Computed values

formula	space group	theory	result
KHg4	Cmcm	r2SCAN meta-GGA	total magnetic moment per atom 0.0 μ_B/atom
Na2La2HgO5	R-3m	r2SCAN meta-GGA	volume 17 Å^3/atom